Ge substituting for N in Ga2Al2NP3 (C2) (1 in 4) was studied in DFT (r2SCAN) (remark: doubtful), where its total magnetic moment per cell equals 0.333 Bohr magnetons and its largest atomic spin magnetic moment equals 0.088 Bohr magnetons.
A neutral aluminum-on-phosphorus antisite defect (Al_P) (next to 3 Al and 1 In) in InAl4P3As2 (No. 160) (40-atom cell) was studied in DFT-PBE (remark: doubtful), where its total magnetic moment per cell equals 0.216 Bohr magnetons and its largest atomic spin magnetic moment equals 0.028 Bohr magnetons.
Within DFT (r2SCAN), a neutral vacancy on the zinc sublattice (V_Zn) in cubic spinel ZnGa2O4 (28-atom cell) is found to have a total magnetic moment per cell of 2 Bohr magnetons and a largest atomic spin magnetic moment of 0.423 Bohr magnetons.
P substituting for Se (site 2 of 5) in W4Se5Te3 (P3m1) (20% P) was studied in DFT-PBE (remark: doubtful), where its total magnetic moment per cell equals 0.336 Bohr magnetons and its largest atomic spin magnetic moment equals 0.178 Bohr magnetons.
Vanadium at the hafnium position in HfGeO4 (No. 15) (1 in 4) was studied in DFT (r2SCAN) (remark: doubtful), where its total magnetic moment per cell equals 1 Bohr magnetons.
Within DFT (LDA), a neutral vacancy on the iron sublattice (V_Fe) in CsFeS2 (No. 44) (32-atom cell) is found to have a total magnetic moment per cell of 2 Bohr magnetons and a largest atomic spin magnetic moment of 3.091 Bohr magnetons.
Cadmium at the indium position (Cd_In) (site 2 of 2) in In2BAlN4 (No. 82) (1 in 10) was studied in DFT (LDA) (remark: doubtful: the moment doesn't fit the electron count, so bands are partly filled on this k-mesh), where its total magnetic moment per cell equals 0.587 Bohr magnetons and its largest atomic spin magnetic moment equals 0.066 Bohr magnetons.
Chlorine at the sulfur position (Cl_S) (site 1 of 2) in ZnPS3 (No. 12) (1 in 18) was studied in HSEsol (remark: doubtful), where its total magnetic moment per cell equals 0.999 Bohr magnetons.
Within PBE+D3, selenium at the phosphorus position (Se_P) in Al3PSb2 (No. 119) (1 in 5) (remark: doubtful) is found to have a total magnetic moment per cell of 0.000 Bohr magnetons and a largest atomic spin magnetic moment of 0.000 Bohr magnetons.
A neutral vacancy on the vanadium sublattice (v_V) in K2MnV2O7 (No. 113) (24-atom cell) was studied in DFT-PBEsol, where its total magnetic moment per cell equals 9 Bohr magnetons and its largest atomic spin magnetic moment equals 3.840 Bohr magnetons.
Within PBE+D3(BJ), the neutral copper interstitial (Cu_i) in wurtzite BP (36-atom cell) (remark: doubtful) is found to have a total magnetic moment per cell of 0.259 Bohr magnetons and a largest atomic spin magnetic moment of 0.012 Bohr magnetons.
A neutral Cd vacancy (next to 4 Se) in Mg2Cd2Se3Te (P3m1) (32-atom cell) was studied in DFT-PBE (remark: doubtful), where its total magnetic moment per cell equals 0.471 Bohr magnetons and its largest atomic spin magnetic moment equals 0.092 Bohr magnetons.
The neutral lithium interstitial (Li_i) in CoGa2O4 (No. 227) (28-atom cell) was studied in revPBE (remark: doubtful: the moment doesn't fit the electron count, so bands are partly filled on this k-mesh), where its total magnetic moment per cell equals 0.889 Bohr magnetons and its largest atomic spin magnetic moment equals 2.542 Bohr magnetons.
Within vdW-DF-C09, a neutral vacancy on the sodium sublattice (V_Na) (site 1 of 2) in Na2NiTiO4 (No. 10) (32-atom cell) is found to have a total magnetic moment per cell of 7 Bohr magnetons.
A neutral vacancy on the arsenic sublattice (V_As) in CdAs2O6 (No. 162) (27-atom cell) was studied in DFT (LDA), where its total magnetic moment per cell equals 5 Bohr magnetons and its largest atomic spin magnetic moment equals 0.624 Bohr magnetons.
Within DFT-PBE, germanium at the arsenic position (Ge_As) (site 2 of 2) in Al3NPAs (No. 156) (1 in 8) (remark: doubtful: the moment doesn't fit the electron count, so bands are partly filled on this k-mesh) is found to have a total magnetic moment per cell of 0.556 Bohr magnetons and a largest atomic spin magnetic moment of 0.136 Bohr magnetons.
A neutral Y interstitial in LaYO3 (P2/m) (30-atom cell) was studied in DFT-PBE (remark: doubtful: the moment doesn't fit the electron count, so bands are partly filled on this k-mesh), where its total magnetic moment per cell equals 1.11 Bohr magnetons and its largest atomic spin magnetic moment equals 0.287 Bohr magnetons.
Within DFT-PBE, a neutral Ge vacancy (site 8 of 8) in Ge2Si (P3m1) (36-atom cell) is found to have a total magnetic moment per cell of 0.087 Bohr magnetons and a largest atomic spin magnetic moment of 0.009 Bohr magnetons.
Within DFT-PBEsol, carbon at the nitrogen position (C_N) (next to 3 Al and 3 Y) in YScAl2N4 (No. 166) (1 in 16) (remark: doubtful) is found to have a total magnetic moment per cell of 0.438 Bohr magnetons and a largest atomic spin magnetic moment of 0.110 Bohr magnetons.
A neutral vacancy on the zinc sublattice (V_Zn) (site 2 of 5) in MgZn5O6 (No. 8) (36-atom cell) was studied in BLYP (remark: doubtful: the moment doesn't fit the electron count, so bands are partly filled on this k-mesh), where its total magnetic moment per cell equals 1.719 Bohr magnetons and its largest atomic spin magnetic moment equals 0.214 Bohr magnetons.
A neutral vacancy on the potassium sublattice (V_K) (next to 6 Cl) in ordered KI0.25Cl0.75 (No. 221) (32-atom cell) was studied in DFT (r2SCAN) (remark: doubtful), where its total magnetic moment per cell equals 0.248 Bohr magnetons and its largest atomic spin magnetic moment equals 0.024 Bohr magnetons.
Indium at the germanium position (In_Ge) (site 1 of 2) in HfZrGe2O8 (No. 119) (1 in 6) was studied in DFT-PBEsol (remark: doubtful), where its total magnetic moment per cell equals 0.307 Bohr magnetons and its largest atomic spin magnetic moment equals 0.034 Bohr magnetons.
A neutral Ga vacancy (site 3 of 3) in InGa3Al2N6 (Cm) (36-atom cell) was studied in DFT-PBE, where its total magnetic moment per cell equals 3 Bohr magnetons and its largest atomic spin magnetic moment equals 0.455 Bohr magnetons.
Within DFT (r2SCAN), titanium at the indium position (Ti_In) (site 1 of 3) in ordered In0.375Al0.625N (No. 6) (1 in 6) is found to have a total magnetic moment per cell of 0.906 Bohr magnetons and a largest atomic spin magnetic moment of 0.590 Bohr magnetons.
Within DFT (LDA), a neutral sulfur-on-nickel antisite defect (S_Ni) in NiPS3 (No. 12) (30-atom cell) (remark: doubtful: the moment doesn't fit the electron count, so bands are partly filled on this k-mesh) is found to have a total magnetic moment per cell of 1.65 Bohr magnetons and a largest atomic spin magnetic moment of 0.919 Bohr magnetons.
Ta substituting for Ti in tetragonal SrTiO3 (I4/mcm) (1 in 8) was studied in WC (remark: doubtful), where its total magnetic moment per cell equals 0.025 Bohr magnetons and its largest atomic spin magnetic moment equals 0.004 Bohr magnetons.
Within DFT-PBE, germanium at the antimony position (Ge_Sb) in InSb-I (1 in 16) (remark: doubtful) is found to have a total magnetic moment per cell of 0.263 Bohr magnetons and a largest atomic spin magnetic moment of 0.018 Bohr magnetons.
Within DFT-PBE, a neutral vacancy on the fluorine sublattice (V_F) (site 2 of 3) in ordered Na0.6K0.4F (No. 166) (30-atom cell) (remark: doubtful) is found to have a total magnetic moment per cell of 0.257 Bohr magnetons and a largest atomic spin magnetic moment of 0.006 Bohr magnetons.
Neutral interstitial vanadium in NbVO5 (No. 1) (28-atom cell) was studied in DFT-PBE, where its total magnetic moment per cell equals 4.999 Bohr magnetons and its largest atomic spin magnetic moment equals 1.252 Bohr magnetons.
A neutral copper-on-phosphorus antisite defect (Cu_P) in MgCuP (No. 62) (24-atom cell) was studied in LDA+U, where its total magnetic moment per cell equals 0.004 Bohr magnetons and its largest atomic spin magnetic moment equals 0.000 Bohr magnetons.
Within DFT-PBEsol, oxygen at the nitrogen position (O_N) in ordered Ga0.25Al0.75N (No. 215) (1 in 16) (remark: doubtful) is found to have a total magnetic moment per cell of 0.126 Bohr magnetons and a largest atomic spin magnetic moment of 0.001 Bohr magnetons.
Within DFT-PBEsol, a neutral In vacancy (site 2 of 2) in InAl2N3 (Cm) (36-atom cell) is found to have a total magnetic moment per cell of 3.001 Bohr magnetons and a largest atomic spin magnetic moment of 0.424 Bohr magnetons.